First-principles data

When K2LiAlH6 [Fm-3m] (+1.6% biaxial strain in the (001) plane) is calculated with HSE06 hybrid DFT, the calculated electronic band gap is 3.44 eV.
When Mg₂Cd₂HgSeTe₄ [#8] is calculated with HSE06 hybrid DFT, the frequency of the highest optical mode at Γ in the computed cell is 277.1 cm-1 and the mixing energy relative to Cd₄HgSeTe₄ and Mg₄HgSeTe₄ in the Imm2 structure is 1.373 meV/atom.
We ran r2SCAN meta-GGA on Pb4SSe2Te [P2/m] (remark: doubtful) and found that its hole conductivity effective mass (directional harmonic mean) is 0.122 mₑ.
When LiVI₃ (lithium vanadium iodide) [#194] is calculated with DFT (PBEsol) (remark: not the ground state), the volume per atom is 33.9 A^3/atom.